First-principles data

Q: What does DFT-PBEsol give for Cl6 Cs1 In1 Zn1 (P312)?
A: The compression modulus is 19 GPa.

Q: What does DFT-HSE06 give for Cr2 Si2 Sm1 (I4/mmm) (remark: doubtful: the run may have ended in a false, metastable or unconverged electronic or spin state)?
A: The mean density of states in a window of roughly ±0.2 eV centred on EF is 0.439 states/eV per atom and the spin polarization near the Fermi level is 41.63 %.